Calculated properties

Compound  Case  Theory  Calculated minimum direct band gap [eV]  measured
B1 BaSe  (001) facet, 9.8 Å thick  DFT-PBEsol  1.793  bulk BaSe (NaCl type, Fm-3m): smallest direct gap = 3.66 eV (single crystal, 2 K, direct gap at X point)